Simulation summary

Q: What does LDA on r²SCAN+rVV10 geometries give for a free-standing (100) slab of polar orthorhombic (Pca21) Hf<sub>0.5</sub>Zr<sub>0.5</sub>O<sub>2</sub> with 6 cation layers (polar axis c, Hf and Zr in alternate planes, 1×2 cell, bare, doped with 2 Sm for Hf and 1 O vacancy per 51 Å² cell, dopants in the second cation layer at the face with the lower vacuum level before doping) (remark: not checked against measurements)?
A: The solution energy (taking up bixbyite Sm2O3 and giving off monoclinic HfO2) is 0.410 eV per Sm and the change on doping in the vacuum-level step (face with the higher vacuum level before doping minus face with the lower vacuum level before doping) is 0.49 eV.

Q: What does RPBE//r²SCAN+rVV10 give for the reaction N-Si(SiCl3)Cl2* + N2H4 → N-Si(SiCl3)Cl(NHNH2)* + HCl (co-reactant's ligand exchange; following N-H* + Si2Cl6 → N-Si(SiCl3)Cl2* + HCl; the grafted Si is bonded to one NH of the surface; SiCl3 = trichlorosilyl) on β-Si3N4(0001) with 6.0 NH2 and 6.0 NH per nm² (1.50 nm² cell) (remark: r2SCAN+rVV10 missed its lab check on barriers; a higher saddle may lie on the way)?
A: The activation barrier (from the adsorbed state) is 0.63 eV, the transition-state energy (relative to the separated reactants) is 0.69 eV, the reverse barrier (from the adsorbed products) is 0.64 eV and the overall barrier (largest rise from any state to a later one, desorption included) is 0.69 eV.

Q: What does RPBE//r²SCAN+rVV10 give for the reaction TiCl4 → TiCl3* + Cl* (dissociative adsorption) on Nb(110) clean surface (1.23 nm² cell) (remark: not checked against measurements; a structure isn't fully relaxed)?
A: The reaction energy (from the separated reactants to the product, at the best site found) is -2.25 eV.

Q: What does HSE06 give for monoclinic (P21/c) HfO2 with Sr on 3.12% of the cation sites and Mo on 3.12% of the cation sites (stress-free, one quasi-random Hf30SrMoO64 cell)?
A: The mean static permittivity (at fixed strain) is 18.2, the lowest principal static permittivity (at fixed strain) is 14.9, the middle principal static permittivity (at fixed strain) is 18.9 and the highest principal static permittivity (at fixed strain) is 20.8.